Simulation summary

At the r²SCAN+rVV10 level, B2 ruthenium aluminide in Pm-3m shows a bulk modulus of 229 GPa. Measurements on it find a bulk modulus of 208 GPa.